According to mBEEF, BaAu2GeS2Se2 (P2_12_12) has a conduction-band effective mass of 0.35 mₑ.
According to PBEsol, Cu2ZnSiO4 (C2/m) has a conduction-band effective mass of 0.52 mₑ.
At the r2SCAN+D3(BJ)-ATM level, C9H5F3MoO3 (P1) (remark: doubtful) shows a conduction-band effective mass of 8.71 mₑ.
At the PBEsol level, Mg10SeSTe8 (C222) shows a conduction-band effective mass of 0.20 mₑ.